Simulation summary

Q: What does GGA-PBE give for Al-site Sn (site 2 of 3) in Al3GaO6 [#146] (x_Sn = 8.33%)?
A: The net spin moment of the cell is 0.924 μB and the largest spin moment on one atom is 0.316 μB.